Computed values

Ga4ZnCu3Sr2 [P-4m2]
functional: r²SCAN
average Sr Bader charge: 1.37 e
average Cu Bader charge: -0.52 e
average Zn Bader charge: -0.19 e
average Ga Bader charge: -0.25 e

Sr4Sb6O19 [I23]
functional: HSE06
computed band gap Eg: 3.43 eV

Zn8Au2Pt [C2/m]
functional: r²SCAN
Pt 5d PDOS at EF (states/eV/Pt atom): 0.15
Au 5d PDOS at EF (states/eV/Au atom): 0.053
Zn 3d PDOS at EF (states/eV/Zn atom): 0.006

VCsBr3 [P63/mmc]
functional: HSE06
computed band gap Eg: 4.09 eV

InRhLa [P21/m]
functional: r²SCAN
formation energy per atom: -0.81 eV per atom

PtCaBa2O6 [Fm-3m]
functional: r²SCAN
interband contribution to ε2 at 3 eV: 0.18
interband contribution to ε2 at 5 eV: 3.8

MoWTeSe2S [P3m1]
functional: r2SCAN+rVV10
average W Bader charge: 0.91 e
average Mo Bader charge: 1.21 e
average Te Bader charge: -0.30 e
average Se Bader charge: -0.56 e
average S Bader charge: -0.70 e

Ac6US12 [R-3]
functional: r2SCAN+rVV10
average Ac Bader charge: 2.10 e
average U Bader charge: 2.23 e
average S Bader charge: -1.24 e

Fe4ScGe6 [Fmm2]
functional: r²SCAN
density of states at the Fermi energy: 0.11 per eV per atom

FeCaNa2Cl6 [P1]
functional: r2SCAN+U
effective mass of holes in the [101] direction: 7.1 m_0

In2Rh [P4/mmm]
functional: r²SCAN
shear modulus of elasticity: 48.2 GPa
elastic modulus (E): 126 GPa
transverse contraction ratio: 0.31
mass per unit volume: 8.72 g cm⁻³
incompressibility K: 108 GPa
universal anisotropy index A^U: 0.58

V2Ir3Ga [P4/mmm]
functional: r²SCAN
magnitude of the V spin magnetic moment with spin-orbit coupling: 0.73 Bohr magnetons

NaLiGeSe3 [Cmcm]
functional: r2SCAN+rVV10
4s-projected electron count per Ge site in the occupied bands: 1.3
centroid of the occupied Ge 4s PDOS (E_VBM = 0): -9.93 eV
4p-projected electron count per Ge site in the occupied bands: 2.3
4p-projected electron count per Se site in the occupied bands: 4.7
centroid of the occupied Se 4p PDOS (E_VBM = 0): -2.45 eV

CrMo4W7 [P1]
functional: r²SCAN
bare plasma frequency ωpl: 5.12 eV
RMS Fermi velocity: 5.75 ×10⁵ m/s
ρ0 × λ: 11.7 ×10⁻¹⁶ Ω m²
minimum plasma energy ħω_p: 4.81 eV
maximum Drude plasma frequency: 5.40 eV
resistivity × MFP along the best axis: 10.7 ×10⁻¹⁶ Ω m²

In3PdRh2 [P4/mmm]
functional: r²SCAN
interband contribution to ε2 at 3 eV: 9.4
interband contribution to ε2 at 5 eV: 9.0

UAgTlTe3 [Cmcm]
functional: HSE06
computed smallest direct gap: 1.64 eV